[r²SCAN] orthorhombic LiTlO (Pmmn, orthorhombic) (remark: doubtful: it includes the strain energy of another functional's geometry): enthalpy of formation = -1.31 eV per atom
[HSE06] trigonal Ti5S2Se4Te4 (P3m1, trigonal) (remark: doubtful: it includes the strain energy of another functional's geometry): enthalpy of formation = -1.12 eV per atom
[LDA] cubic HfFe2Ge (Fm-3m, cubic): enthalpy of formation = -0.51 eV per atom
[optB88-vdW] tetragonal Ca3PClBr2 (P4/mmm, tetragonal): enthalpy of formation = -2.23 eV per atom